DFT results

Compound; Symmetry; Case; Method; Result
Sc2Pd3Ag; No. 99; under biaxial strain of +1% in the (001) plane; MACE-MPA-0 (machine-learned potential); "strain energy E_s 1.439 meV per atom; mean in-plane stress (negative in compression) 1.291 GPa"
rhombohedral BaBiO3; -; [0001] axis strained uniaxially by -2%; DFT (PBEsol); "strain energy E_s 2.722 meV per atom; stress along the uniaxial loading direction (positive for tension) -2.547 GPa"